DFT results

nickel aluminum silicide (Ni3Al2Si) (space group P4/mmm)
functional: r²SCAN
mean atomic volume: 11.4 Å³/atom